cinnabar-type HgSe, Bi substituting for Hg, 1 out of 12 / DFT-r2SCAN / substitution energy: 0.76 eV
rhombohedral Sc4PtCu2Ga in R-3m, (10-10) face, 5.3 Å thick film / DFT-HSE06 / density of states within about 0.2 eV of the Fermi energy: 0.579 states/eV per atom
orthorhombic Y4S3O4 in Amm2 / DFT-r2SCAN / reciprocal of the direction-averaged inverse hole effective mass: 0.898 mₑ
MgHfAs2, (11-20) thin film, thickness ≈ 8 Å, indices referred to the ordered cell, Sb substituted for the outermost As / DFT-PBEsol / mean nearest-neighbor separation: 2.679 Å / thickness t measured between outermost atomic centres: 6.955 Å / nearest-neighbour distance from a substitution site to the rest of the slab: 2.796 Å
orthorhombic Mo5RuIrAl in Pmm2, neutral Ru-on-Ir antisite, relative to the pure elements, supercell of 32 atoms / SCAN+rVV10 (remark: doubtful: it includes the strain energy of another functional's geometry) / defect formation energy: 0.89 eV
BaLaNO in Pca21 / r2SCAN+D3(BJ) (remark: doubtful: it relaxed to a cell whose proportions differ from the given one's by over 8%) / electron band mass: 0.46 mₑ
monoclinic K2PuCl6 in C2/m, (001) face, 12.0 Å thick film / DFT-HSE06 (remark: doubtful: it includes the strain energy of another functional's geometry) / E_surf: 0.08 J m-2
NbNiSn in F-43m / DFT-r2SCAN / density of states within about 0.2 eV of the Fermi energy: 1.153 states/eV per atom / avg. Fermi velocity vF: 2.393 10⁵ m/s